DFT results

Sc₂SiBSe in P6̄m2, No. 187 / r2SCAN meta-GGA / net spin moment 0.00 μB/atom